First-principles data

We ran EAM (force field) on monoclinic CoAg3Cu2 [C2/m] (remark: without LO-TO splitting) and found that its highest phonon wavenumber at q = 0 (without LO–TO splitting) is 235 cm-1.
We ran r2SCAN on orthorhombic Y2Pd4InGe3 [C222] and found that its density of states within about 0.4 eV of the Fermi energy is 0.522 states/eV per atom.